Calculated properties

We ran r²SCAN on a Zn atom (neighbours O at 1.85, 1.94 and 2.09 Å; H at 1.83 Å; nearest metal Zn at 2.69 Å; 1.83 Å from the defect) at an O vacancy holding two H (charge +2; as one H on metal and a hydroxyl; the missing O was bonded to 1 Ga and 3 Zn; nearest metals Ga at 1.9 Å, Zn at 1.9 Å, Zn at 2.1 Å, Zn at 2.8 Å and Zn at 3.3 Å) in a-Ga-Zn-O (cation ratio Ga:Zn = 1:2) (remark: not checked against measurements; a learned potential made the glass; without the cell's charged background, about 0.2 eV higher per unit of positive charge; with the core hole its sign may differ) and found that its initial-state Zn 1s binding-energy shift (relative to its element's mean in the defect-free film) is 0.85 eV and its initial-state Zn 1s binding-energy shift (relative to the same atom without the defect) is 0.62 eV.